crystal, symmetry, system, functional, remark, result
CH2C(CH2)NCHCHN* on Al-terminated NiAl(100), -, -, rev-vdW-DF2, -, shortest bond from adsorbate C to surface Al 2.06 Å; shortest bond from adsorbate N to surface Al 1.91 Å; longest C-C bond length within the adsorbate 1.46 Å; longest C-N bond length within the adsorbate 1.43 Å
C, Fd-3m, "Be on C's site next to N on C's site, charge 0, spin 1/2, about Cs symmetry, nucleus: C with 4 C at 1.53 to 1.55 Å, 4.01 Å from the atom with the most spin, mean of 2 alike", HSE06, -, principal ¹³C hyperfine value (smallest in size) 3.92 MHz; principal ¹³C hyperfine value (middle in size) 4.07 MHz; principal ¹³C hyperfine value (largest in size) 14.0 MHz; core-polarization part of the isotropic ¹³C hyperfine coupling -3.06 MHz
OH⁻-induced splitting of SiF3-Ge(GeH3)3 (SiGe model cluster) at its Si–Ge bond under aqueous conditions, -, "3 further explicit waters, etchant at 1 mol/L, associative path", LC-ωPBE-D3(BJ)/SMD//B3LYP-D4, "this method missed its lab check; no saddle was found, so a constrained structure stands in for it", "Gibbs energy of the first transition state relative to the separated reactants (Si-O forms and H transfer, 25 °C) 40.8 kJ/mol"
CHCHCH* → C2H2* + CH* on Co(0001), -, -, r2SCAN+rVV10//rev-vdW-DF2, the same calculation in rev-vdW-DF2 missed its lab check; the saddle has no imaginary mode on a rigid slab; DFT didn't follow the whole path, activation barrier from the adsorbed reactant 0.91 eV
a Si dangling bond (backed by two Si and one O) near the interface of HfO2 on Si(001), -, "0.4 Å into the Si from interface 1, the upper (001) face of Si against HfO2, total charge 0, reaction: Si-H → bare Si + H in a nearby bond", HISS, one path at one site in one model; the products have a lower arrangement; the same calculation in HSE06 missed its lab check, reverse barrier 0.22 eV; reaction energy (final less initial state) 2.84 eV
atomic Si adsorbate on the RuAl (110) facet terminated by both Al and Ru, -, "1.3 Si atoms/nm², most stable site", rev-vdW-DF2, -, height of Si above the clean surface's top atoms 1.71 Å; distance from Si to the nearest Ru 2.28 Å; distance from Si to the nearest Al 2.75 Å; Bader charge of Si 0.38 e
decomposition of surface-bound HCHO to surface-bound CH2 and O on Ir(111) with 7.8 coadsorbed CO per nm², -, 1.03 nm² cell, harmonic transition-state theory on RPBE//rev-vdW-DF2, "the layer rearranges into a higher form than its reference, and a lower one may exist", "log10 of the backward rate constant in s⁻¹ (300 °C, per site at unit coverages) 5.0; log10 of the reaction probability per collision from the gas (300 °C, if the layer doesn't block it) -18.8"
monoclinic HfO2(-111) ALD starting surface with 2.3 terminal hydroxyls and 2.3 bridging hydroxyls (OH) per nm², -, "reaction O-H* + VOCl3 → O-VOCl2* + HCl (first ligand exchange), 1.31 nm² cell", r2SCAN+rVV10, -, zero-point correction to the adsorption energy before reaction 0.03 eV; zero-point correction to the reaction energy (from the separated reactants to the separated products) -0.11 eV
Y-doped polar orthorhombic ZrO2 (Pca2₁) with Y on 12.5% of cation sites and charge-compensating vacancies on 3.12% of O sites, -, "(001) film at +2% biaxial strain, one quasi-random Zr28Y4O62 cell, lowest unconstrained path found for polarization reversal in 32 formula units", r2SCAN+rVV10, a more distorted form of the stress-free polar phase is lower, volume per cation site (at the transition state) 35.59 Å³; calculated band gap (at the transition state) 3.80 eV
"one Sb adatom at the A step of Cu(111), the step with a square microfacet", -, -, transition-state theory on r2SCAN+rVV10, "this method missed its lab check on barriers; the prefactor is assumed, and may be tenfold off; only a scale, as the barrier is under 3 kT", rate per path of descending the step by exchange (400 °C) 1.5e+11 s⁻¹
α-quartz SiO2(0001) covered with geminal silanols at a density of 9.7 nm⁻², -, "those unreacted O-H bonds that were held in place (11 per cell) around the step O-H* + SiMe3(NMe2) → O-SiMe3* + HNMe2, 1.4 nm² cell", finite-field PBEsol, not checked against measurements; each bond is taken as a local mode, "summed infrared intensity of their stretches (before the step, field normal to the surface) 16 km/mol"
amorphous Ga-Zn oxide (Ga:Zn = 1:1), -, "O atom (bonded to 3 Ga; to 3 Ga and 1 Zn without the defect; 3.37 Å from the defect) at interstitial H (charge -1; as a hydroxyl; nearest metals Zn at 2.2 Å, Zn at 2.3 Å, Ga at 2.4 Å, Ga at 2.5 Å and Zn at 2.6 Å)", r²SCAN, such values missed their lab check; a learned potential made the glass; metals trap two of the electrons; includes a lasting rearrangement of the glass, quadrupole coupling C_Q of ¹⁷O 4.67 MHz; field-gradient asymmetry η 0.50
"vacant As site close to the coherent, pseudomorphic In0.5Al0.5As/In0.5Ga0.5As(001) interface", -, "2.2 Å into the In0.5Al0.5As from interface 1, at a site bonded to 2 Al + 2 In", r²SCAN, one site in one model; one charge is only metastable; includes a wider rearrangement of the stack; the same calculation in HSE06 missed its lab check, transition level above valence band of In0.5Ga0.5As (-1/-2) 1.01 eV
N2H4(ad) → 2 NH2(ad) on Mo(321) (C6H6 precoverage: 1.2 nm⁻²), -, 1.67 nm² cell, harmonic transition-state theory on optB88-vdW//rev-vdW-DF2, the same calculation in rev-vdW-DF2 missed its lab check on clean surfaces' barriers; any barrier to entering the layer is left out; no saddle was found on the path, "log10 of the reaction probability per collision from the gas (300 °C, if the layer doesn't block it) 0.0"
amorphous gallium-zinc oxide (1:2 Ga:Zn), -, "O atom (bonded to 1 Ga and 2 Zn; 3.39 Å from the defect) at interstitial H (charge -1; as H on metal; nearest metals Zn at 1.7 Å, Zn at 1.8 Å, Zn at 1.9 Å, Zn at 2.6 Å and Zn at 3.3 Å)", r²SCAN, "not checked against measurements; a learned potential made the glass; usually not the lowest form at this charge; without the cell's charged background, about 0.2 eV higher per unit of positive charge; with the core hole its sign may differ", initial-state O 1s binding-energy shift (relative to its element's mean in the defect-free film) -0.27 eV; initial-state O 1s binding-energy shift (relative to the same atom without the defect) -0.05 eV
β-Si3N4(0001) with 6.0 NH2 and 6.0 NH per nm², -, "reaction N-SiH(NH2)2* + NH3 → N-Si(NH2)3* + H2 (co-reactant's ligand exchange; following N-H* + SiH2Cl2 → N-SiH2Cl* + HCl and then N-SiH2Cl* + NH3 → N-SiH2(NH2)* + HCl and then N-SiH2(NH2)* + NH3 → N-SiH(NH2)2* + H2; the grafted Si is bonded to one NH of the surface), 1.50 nm² cell", HSE06-D3(BJ)//r2SCAN+rVV10 with a CCSD(T) cluster correction, r2SCAN+rVV10 missed its lab check on barriers; a higher saddle may lie on the way, activation barrier (from the adsorbed state) 1.80 eV; transition-state energy (relative to the separated reactants) 1.44 eV; reverse barrier (from the adsorbed products) 2.00 eV